* Ge (germanium), chromium in an interstitial position (Crᵢ), charge +1, S = 5/2, approximate Td point symmetry, measured lattice parameters: DD-PBE0 on HSE06 geometries integrated spin density summed over all Cr sites 4.00 electrons, integrated spin density summed over all Ge sites 1.00 electrons